Computed values

According to r²SCAN0, ordered GaAs₀.₈Sb₀.₂ (I-4, #82) (same cell size and shape as In₅As₄Sb) (remark: doubtful: the run may have ended in a false, metastable or unconverged electronic or spin state) has a computed band gap of 0.41 eV.